Computed values

| Formula | Case | Method | Remark | Result |
|---|---|---|---|---|
| MoOCl3(ads) → MoOCl2(ads) + Cl(ads) on the Mo(110) surface | - | rev-vdW-DF2 | this method puts whole depositions too far uphill | reaction energy with each species adsorbed separately -0.36 eV |
| gas-phase dissociative electron attachment e⁻ + AlMe3 → AlMe2⁻ + CH3 | - | r²SCAN-D4//ωB97X-D3(BJ) | not checked against measurements | thermochemical threshold E_th(0 K) 2.53 eV |
| amorphous 1:1:4 indium-gallium-zinc oxide | O atom (neighbours Zn at 1.97 Å (which has 3 O), Ga at 1.97 Å (5 O), Zn at 2.03 Å (4 O), In at 2.19 Å (6 O); 2.66 Å from the defect) at an O vacancy holding one H (charge -1; as H on metal; the missing O was bonded to 1 Ga and 2 Zn; nearest metals Zn at 1.6 Å, Zn at 1.7 Å, Zn at 2.1 Å, Zn at 2.2 Å and Zn at 3.3 Å) | r²SCAN ΔSCF | not checked against measurements; a learned potential made the glass; it may ionize in a larger cell; metals trap two of the electrons, and in HSE06 such forms are almost never as stable as charge +1; includes a lasting rearrangement of the glass; without the cell's charged background, about 0.2 eV higher per unit of positive charge | ΔBE(O 1s) relative to the O mean in the defect-free film -0.18 eV |
| pristine W(110) | pentanenitrile adsorbed, in-plane cell area 1.13 nm² | transition-state theory on optB88-vdW//r²SCAN+rVV10 | not checked against measurements | Arrhenius desorption activation energy of the intact molecule at 250 °C 3.51 eV; base-10 logarithm of the rate constant for desorption of the intact molecule in s⁻¹ at 150 °C -22.9; base-10 logarithm of the rate constant for desorption of the intact molecule in s⁻¹ at 250 °C -14.8; base-10 logarithm of the rate constant for desorption of the intact molecule in s⁻¹ at 350 °C -9.4; base-10 logarithm of the rate constant for desorption of the intact molecule in s⁻¹ at 450 °C -5.5 |
| gas-phase reaction ScCp3 → ScCp2 + Cp | - | r²SCAN+rVV10//PBE0-D3(BJ) | not checked against measurements | molar reaction enthalpy at 298 K 296.4 kJ/mol |
| rock salt AlN with Mg on 4.17% of the cation sites and Hf on 4.17% of the cation sites | stress-free, one quasi-random Al44Mg2Hf2N48 cell | PBEsol | not checked against measurements | lattice parameter a 4.087 angstrom |
| 2% biaxially tensile-strained free-standing ML 2H-MoS2 containing one O_S defect | - | r²SCAN+rVV10 | a lower bound, as the guest's own compounds aren't counted; not checked against measurements | E_form of the neutral defect, Mo-rich, O reference: O2 gas -2.44 eV; E_form of the neutral defect, S-rich, O reference: O2 gas -1.07 eV |
| amorphous ternary oxide containing gallium and zinc in a mole ratio of 1 to 1 | Ga atom (bonded to 5 O; 3.24 Å from the defect) at interstitial H (charge -1; as H on metal; nearest metals Ga at 1.6 Å, Zn at 2.4 Å, Ga at 3.0 Å, Ga at 3.2 Å and Zn at 3.3 Å) | HSE06 on r²SCAN geometries | such values missed their lab check; a learned potential made the glass; usually not the lowest form at this charge | gallium-71 quadrupolar coupling C_Q 24.6 MHz |
| pair of neutral Ni atoms in vacuum | lowest electronic state found, head-on collision, vs. center-of-mass energy | scalar-relativistic PBE0 | not checked against measurements | minimum internuclear distance at a collision energy of 1000 eV 0.526 angstrom; minimum internuclear distance at a collision energy of 3000 eV 0.3768 angstrom |
| missing O atom with 2 F atoms added, near the boundary of amorphous HfO2 on amorphous InGa3Zn2O8 | at a depth of 1.0 Å in amorphous HfO2 from interface 1 | HISS | one site in one model; shallow levels aren't counted | stable defect charge at E_F − E_V = 0, with E_V that of a-InGa3Zn2O8 2 e; q at E_F = E_CBM of amorphous InGa3Zn2O8 0.00 e |
| low-density a-InGaZnO4 (ρ = 5.53 g/cm³) | O atom (bonded to 2 In and 1 Ga; 2.15 Å from the defect) at interstitial H (charge -1; as a hydroxyl; nearest metals In at 2.5 Å, Ga at 2.5 Å, Ga at 2.6 Å, Zn at 2.6 Å and In at 3.1 Å) | LAK on r²SCAN geometries | such values missed their lab check; a learned potential made the glass; metals trap two of the electrons, and in HSE06 such forms are almost never as stable as charge +1; includes a lasting rearrangement of the glass | ¹⁷O C_Q 5.11 MHz |
| gas-phase reaction [B(vinyl)Cl2]2 → 2 B(vinyl)Cl2 | - | r²SCAN-D4//PBE0-D3(BJ) | not checked against measurements; the dimer is a loose pair | ΔH_298K of dissociation 14.8 kJ/mol |